{"formula": "Ga2Al3As2P3", "sg": "Cm", "xc": "GGA-PBE", "remark": "doubtful", "average electron effective mass [m₀]": 0.37}